LaHCl2 [P63/mmc], neutral La vacancy, 32-atom cell by DD-r2SCANH => calculated widest gap near the Fermi level 4.008 eV, calculated gap between filled and empty levels 4.008 eV, net spin moment of the cell 1 μB, largest spin moment on one atom 0.511 μB